Calculations on the reaction Ir(acac)3* + O* → Ir(acac)2* + CH3C(O)2CHC(CH3)O* on Ir(211) (acac: acetylacetonate) with rev-vdW-DF2 (remark: this method puts whole depositions too far uphill) yield a reaction energy (each species adsorbed separately) of -2.20 eV. Calculations on the aqueous equilibrium [Fe(OH)(H2O)5]²⁺ ⇌ [Fe(OH)2(H2O)4]⁺ + H⁺ with r2SCAN-D4/SMD//B3LYP-D4 with 12 explicit outer waters (remark: the same calculation in ωB97M-V/SMD missed its lab check; the method's mean absolute error on like measurements is 2.6 log units) yield a pKa at 25 °C of 1.5. With RPBE//rev-vdW-DF2, we obtain for the decomposition of adsorbed Al(CH3CH(CH2)CH3)Br2 to adsorbed AlBr2 and CH3CH(CH2)CH3 on aluminum-terminated Al3Ta(110) (remark: this method puts whole depositions too far uphill) a reaction energy (each species adsorbed separately) of 0.32 eV. Calculations on the gas-phase reaction MoO2Br2 + Si(CH3)(OSiH3)3 → MoO(OSi(OSiH3)3)(CH3)Br2 (second reactant: a molecular model of a methyl; surface modeled: a low-k organosilicate) with ωB97X-D3(BJ) yield a Hirshfeld charge on the Mo in the first reactant of 0.83 e, a Si-C distance (reacting bond in the second reactant) of 1.84 Å, a Si-C Mayer bond order (reacting bond in the second reactant) of 1.22 and a Hirshfeld charge on the Si at the reaction site in the second reactant of 0.57 e. Calculations on an N vacancy near the interface of Si2N2O on Si(001) (0.4 Å into the Si from interface 2, at a site bonded to 3 Si) with TASK (remark: one site in one model; one charge is only metastable; the carrier is trapped on other atoms nearby; the same calculation in HSE06 missed its lab check) yield a transition level above valence band of Si (+2/+1) of -0.95 eV. With r2SCAN+rVV10, we obtain for wurtzite AlN with La on 4.17% of the cation sites (stress-free, one quasi-random Al46La2N48 cell) a density of 3.533 g/cm³, an effective polar phonon frequency (perpendicular to c) of 629 cm-1 and an effective polar phonon frequency (along c) of 569 cm-1. With RPBE, we obtain for diffusion of the Ni self-interstitial along the metastable form of the coincidence interface of Si-terminated NiSi2(111) with N-terminated TiN(111) (7:12 supercell match, relative rotation 10.9°, with the strain (-2.8% and -2.8%) applied to TiN) (remark: the same calculation in r2SCAN missed its lab check; an idealized interface; the defect's lowest form includes an antisite, and might come apart; a path might leave an antisite behind; the clean interface may be only metastable) a migration barrier in the easiest direction minus the bulk's of 0.06 eV and a migration barrier in the easiest direction minus the bulk's, plus the segregation energy of -1.71 eV. Calculations on the reaction N-H* + Mo(NtBu)2(NMe2)2 → N-Mo(NtBu)(NHtBu)(NMe2)2* (Mo(NtBu)2(NMe2)2 = bis(tert-butylimido)bis(dimethylamido)molybdenum) on a-Si3N4 with an areal density of 4.3 per nm² for NH2 and 4.3 per nm² for NH (lateral cell area 2.33 nm², under 10 Pa of gas) with transition-state theory on HSE06-D3(BJ)//r2SCAN+rVV10 (remark: r2SCAN+rVV10 missed its lab check on sticking probabilities; a lower path may exist; its edge-sharing tetrahedra may be unusually reactive; one patch of a glass that a learned potential made; the product can fall back, so it assumes a further step that takes 1 s; the slab has a lower form; with estimated vibrations) yield a log10 of the net rate per site in s⁻¹, ignoring competing reactions (150 °C) of -10.1, a log10 of the net rate per site in s⁻¹, ignoring competing reactions (250 °C) of -11.5, a log10 of the net rate per site in s⁻¹, ignoring competing reactions (350 °C) of -12.6 and a log10 of the net rate per site in s⁻¹, ignoring competing reactions (450 °C) of -13.3. With ωB97M-V//r2SCAN+rVV10, we obtain for the ligand transfer F* + AlCl(CH3)2 → Cl* + AlF(CH3)2, which hands Cl to a top Al atom (originally bonded to 3 O and 3 F; already with 2 Cl in place of as many F) on fluorinated α-Al2O3 (0001) surface with an F coverage of 15.3 nm⁻² (surface unit cell of 1.37 nm²) (remark: r2SCAN+rVV10 missed its lab check on barriers; a lower path may exist; a surface atom is also pulled from its site) an activation barrier (from the adsorbed state) of 1.50 eV, a transition-state energy (relative to the separated reactants) of 1.06 eV and a reverse barrier (from an intermediate) of 1.27 eV. With transition-state theory on optB88-vdW//r2SCAN+rVV10, we obtain for the reaction Ru(tmm)(CO)3 → Ru(tmm)(CO)2* + CO* (Ru(tmm)(CO)3 = tricarbonyl(trimethylenemethane)ruthenium) at a full inhibitor layer of acetic acid (bound by AcOH → C2H3O2* + ½ H2; 6.8 per nm²), less one molecule per cell, on bare Co(0001) (1.47 nm² cell, gas at 10 Pa) (remark: not checked against measurements; a spectator ligand has slipped on or left its metal; from a constrained structure, not a true saddle; other bonds change too; the inhibitors move aside, over an unknown barrier; the product can fall back, so it assumes a further step that takes 1 s; the top may be a constrained point on the way into the layer; with estimated vibrations) a log10 of the net rate per site in s⁻¹, ignoring competing reactions (150 °C) of -24.0, a log10 of the net rate per site in s⁻¹, ignoring competing reactions (250 °C) of -22.4 and a log10 of the net rate per site in s⁻¹, ignoring competing reactions (350 °C) of -21.3. Calculations on CH2C* → CHC* + H* on W(110) with rev-vdW-DF2 (remark: not checked against measurements) yield a reaction energy (each species adsorbed separately) of -1.12 eV. With RPBE//r2SCAN+rVV10, we obtain for the ligand transfer F* + Si(CH3)4 → CH3* + SiF(CH3)3, which hands CH3 to a top Si atom (originally bonded to 3 O and 1 F) on α-cristobalite SiO2(101) with 4.9 F per nm² (1.63 nm² cell) (remark: r2SCAN+rVV10 missed its lab check on barriers) an activation barrier (from the adsorbed state) of 2.92 eV, a transition-state energy (relative to the separated reactants) of 3.16 eV, a reverse barrier (from the adsorbed products) of 3.18 eV and an overall barrier (largest rise from any state to a later one, desorption included) of 3.16 eV. With rev-vdW-DF2, we obtain for one boron atom incorporated at the ruthenium lattice site 4.2 Å below the ruthenium/silicon-terminated (110) surface of RuSi with the CsCl-type structure (relaxed B position: off-site) (remark: this method missed its lab check on pure metals) a substitution energy (B taken from gaseous BH3 minus 3/2 H2, Ru returned to solid Ru) of 2.68 eV. With rev-vdW-DF2 with HSE06 band edges, we obtain for a Nb-for-Ga substitution (NbGa) in monoclinic Ga2O3 (Wyckoff letter i, multiplicity 4, first shell of 6 O, mean neighbour distance 2.00 Å, atoms exchanged with the pure elements) (remark: a lower state may be missing; not checked against measurements) a formation energy with Fermi level in mid gap of -2.88 eV and a most stable charge with Fermi level in mid gap of 2 e. With optB88-vdW//r2SCAN+rVV10, we obtain for the reaction O-[C3H9Si]* + Hf(NMe2)4 → O-Hf(NMe2)3* + [C3H9Si]NMe2 (Hf(NMe2)4 = tetrakis(dimethylamido)hafnium) at a full inhibitor layer of (dimethylamino)trimethylsilane (bound by SiMe3(NMe2) + H* → SiC3H9* + C2H7N; 3.4 per nm²) on amorphous TiO2 with 4.1 OH per nm² (1.46 nm² cell) (remark: not checked against measurements; from a constrained structure, not a true saddle; one patch of a glass that a learned potential made) a transition-state energy (relative to the separated reactants) of 0.57 eV and an activation barrier (from the adsorbed state) of 1.46 eV. With r²SCAN, we obtain for a Si dangling bond (backed by three O) with added H near the interface of nitrided SiO2 on Si0.75Ge0.25(110) strained to Si (distance from interface 1 into the amorphous SiO2: 6.1 Å) (remark: one site in one model; a lower structure may be missing; the same calculation in HSE06 missed its lab check) a binding energy (positive if bound) relative to interstitial H 5.3 Å into the amorphous SiO2 (Fermi level at the VBM of Si0.75Ge0.25) of 3.07 eV, a binding energy (positive if bound) relative to interstitial H 5.3 Å into the amorphous SiO2 (Fermi level at mid-gap of Si0.75Ge0.25) of 3.31 eV and a binding energy (positive if bound) relative to interstitial H 5.3 Å into the amorphous SiO2 (Fermi level at the CBM of Si0.75Ge0.25) of 3.03 eV.